## fluorite neptunia
r2SCAN, from the elastic constants results
longitudinal sound speed of a polycrystal: 5.23 km/s
shear sound speed of a polycrystal: 2.50 km/s
Debye temperature from the elastic constants: 341 K